crystal  symmetry  theory  formation enthalpy [eV per atom]
monoclinic Pt2NiTe3  C2/m  r²SCAN  -0.3
monoclinic Ir2Co3  C2/m  r²SCAN  0.1
monoclinic Cr3In2O12  P2_1/c  r²SCAN  -1.8
monoclinic Al5O6  P2_1/m  r²SCAN  -2.8
monoclinic GaAgSi3H2Br3  C2/m  r²SCAN  -0.3
cubic PbSr3Se4  Pm-3m  r2SCAN+rVV10  -2.0
monoclinic MnCuTeO6  C2  r2SCAN+U  -1.3
rhombohedral GeB6  R-3m  r²SCAN  0.1